Computed values

r²SCAN predicts that Cs<sub>3</sub>Rb<sub>3</sub>Cl<sub>3</sub>IBr<sub>2</sub> (Cmm2, orthorhombic) (remark: doubtful: it includes the strain energy of another functional's geometry) has an energy of mixing from CsRbClBr and CsRbClI in the P4mm structure of 5.003 meV/atom.